- cubic ZnS, (110)-oriented surface, d_slab = 11.4 Å: r2SCAN+D4 (remark: doubtful: it includes the strain energy of another functional's geometry) E_surf 0.66 J m-2
- γ′-Ni3Al in Pm-3m, (111) surface, 4.1 Å film: r2SCAN meta-GGA (remark: doubtful: it includes the strain energy of another functional's geometry) E_surf 2.10 J m-2